Computed values

zinc-blende gallium phosphide, C diffusing interstitially, doubly positive by CCSD(T) embedded in RPA+ (remark: The region's orbitals weren't clearly set apart from the rest in both structures, so the two regions may not be alike) → migration barrier (in all three dimensions) 1.18 eV
bulk 2H-molybdenum disulfide, Cl diffusing interstitially, singly negative by HSE06 (remark: r2SCAN's barrier changed by -0.26 eV from the smaller supercell to the larger, so it may not be converged in the cell's size) → migration barrier (within the (0 0 1) plane) 1.27 eV
monoclinic hafnium oxide, Mg diffusing interstitially, doubly positive by RPA+ on HSE06's orbitals (remark: this method missed its lab check) → migration barrier (within the (-1 0 2) plane) 2.92 eV
bixbyite yttrium oxide, diffusion of O-site F via O vacancies, triply positive by RPA+ on HSE06's orbitals (remark: The guest and the vacancy have formal charges of one sign, so they may repel, and be kept together only by the definition; this method missed its lab check) → migration barrier (in all three dimensions) 1.19 eV
zircon-type hafnium silicate, W diffusing interstitially, doubly positive, unpaired electrons: 2 by HSE06 → migration barrier (along [0 0 1]) 1.18 eV
hexagonal boron nitride, Au diffusing interstitially, singly negative by r2SCAN → migration barrier (within the (0 0 1) plane) 0.27 eV
3C-silicon carbide, La diffusing interstitially, triply positive by r2SCAN → migration barrier (in all three dimensions) 3.14 eV
La2IrAg (space group P21/m), La diffusing interstitially, path: the easiest by r2SCAN on a learned potential's paths → migration barrier 0.49 eV
InP, C migration by the interstitial mechanism, zinc-blende, charge 0, unpaired electrons: 2 by HSE06 (remark: If the spin changes on the way, to 0 unpaired electrons, the barrier in r2SCAN could be as low as 1.05 eV; If the spin changes on the way, to 0 unpaired electrons, the barrier in HSE06 could be as low as 1.12 eV) → migration barrier (in all three dimensions) 1.32 eV
MgO, P migration by the interstitial mechanism, rock-salt, charge +3 by r2SCAN (remark: this method missed its lab check) → migration barrier (in all three dimensions) 1.87 eV
GaAs, H migration by the interstitial mechanism, zinc-blende, charge -1 by HSE06 → migration barrier (in all three dimensions) 0.98 eV
diamond-cubic germanium, Ru diffusing interstitially, net charge 0, unpaired electrons: 2 by RPA+ on r2SCAN's orbitals (remark: r2SCAN's gap at that k-point is only 0.46 eV in one structure, and the RPA is unsure at small gaps) → migration barrier (in all three dimensions) 0.47 eV
ZrO2, Al migration by the vacancy mechanism, monoclinic, on Zr's site, paired with a vacancy of Zr, charge -5 by RPA+ on HSE06's orbitals (remark: The guest and the vacancy have formal charges of one sign, so they may repel, and be kept together only by the definition; this method missed its lab check) → migration barrier (along [0 0 1]) 1.92 eV
zinc-blende cadmium telluride, diffusion of Cd-site Ni via Cd vacancies, doubly negative, unpaired electrons: 2 by r2SCAN → migration barrier (in all three dimensions) 1.16 eV, top of the highest hop in which the guest moves 1.16 eV
bixbyite scandium oxide, S diffusing interstitially, doubly positive by r2SCAN → migration barrier (in all three dimensions) 1.30 eV
BaMo(PO4)2 (space group P-1), Ba migration by the vacancy mechanism, charge: 2, path: the easiest by r2SCAN+U on a learned potential's paths → migration barrier 1.72 eV